DFT results

At the GGA-PBEsol level, LaLuAg2O2 (Imma) shows a density of states within about 0.4 eV of the Fermi level of 0.250 states/eV per atom and a highest zone-centre vibration of the computed cell of 580.9 cm⁻¹.

At the r²SCAN level, tetragonal Ru2ZrN3 (P4/mmm) shows a density of states within about 0.4 eV of the Fermi level of 0.624 states/eV per atom, a spin polarisation near the Fermi level of -43.86 % and a largest spin moment on one atom of 1.083 μB.